{"compound": "N at a subsurface interstitial site of the Si/Ti-terminated Ti5Si3(0001) surface", "system": "5 N* per cell, areal density 10.4 nm⁻², weakest-binding one moved to its minimum-energy site in the first 2.15 Å under the surface, other N* staying adsorbed", "method": "rev-vdW-DF2", "remark": "this method missed its lab check on pure metals; metastable, as a structure with one of the layer's atoms under the surface lies lower; reference state: metastable, as a structure with one of the layer's atoms under the surface lies lower", "energy relative to N on the surface [eV]": -3.62}